DFT results

| compound | symmetry | system | method | remark | surface energy γ [J/m2] |
|---|---|---|---|---|---|
| HgCd2Br4Cl2 | R-3m | (0001) surface | r2SCAN+rVV10 | - | 0.10 |
| (1 1 0) AuMgAs surface | F-43m, No. 216 | - | r2SCAN | - | 0.71 |
| (1 0 0) PtNiGe surface | Pnma, No. 62 | spin-unpolarized | r2SCAN | - | 1.36 |
| (1 0 1) ThCr2Si2-type Pd2BaAs2 surface | - | - | r2SCAN | - | 0.62 |
| PdAs2 | Pa-3 | (100) surface | r2SCAN | - | 0.88 |
| (2 0 1) RhLaSi surface | P213, No. 198 | - | r2SCAN | - | 1.40 |
| (0 1 0) PdBa surface | Cmcm, No. 63 | - | r2SCAN+rVV10 | - | 0.45 |
| (10-11) CdSb2O6 surface | P-31c, No. 163 | - | r2SCAN+rVV10 | perhaps lowered by a distortion | 1.43 |
| LaNb3Mo | P4/nmm | (001) surface | PBE | - | 0.47 |
| (1 1 0) Ir3Pa surface | Pm-3m, No. 221 | - | PBE | - | 2.37 |
| (0 0 1) TiLi2Cl6 surface | C2/m, No. 12 | - | r2SCAN+rVV10 | - | 0.10 |
| (2 1 0) CsCl-type PdLi surface | Pm-3m, No. 221 | - | r2SCAN | - | 1.20 |
| (1 1 0) Ir4Ba3Ge4 surface | I-43m, No. 217 | - | r2SCAN+rVV10 | - | 1.12 |
| Sr3BiN | Pm-3m | (110) surface, another cut | r2SCAN+rVV10 | may be polar | 1.39 |
| (1 0 0) AuPtMg surface | Cmmm, No. 65 | - | r2SCAN | - | 1.29 |
| (1 1 1) AgPt2 surface | Fd-3m, No. 227 | - | PBE | - | 1.18 |
| (3 3 1) rock salt YO surface | - | - | PBE | - | 0.86 |
| (0001) BiSbBr6 surface | R3, No. 146 | - | optB86b-vdW | - | 0.12 |
| (10-11) Pt2Sr surface | P6/mmm, No. 191 | - | PBE | - | 1.01 |
| LaHfTa5Mo3 | P4/nmm | (001) surface | r2SCAN | - | 0.69 |
| (0 0 1) Co2YB2 surface | I4/mmm, No. 139 | different cut, spin-unpolarized | PBE | - | 1.99 |
| (0 0 1) Mo3TaBa2P4 surface | P42/mcm, No. 132 | - | PBE | - | 0.59 |
| (0 0 1) BiRhLi surface | P4/nmm, No. 129 | - | r2SCAN+rVV10 | - | 0.42 |
| NiH | Fm-3m | (111) surface, no spin | r2SCAN+rVV10 | - | 1.67 |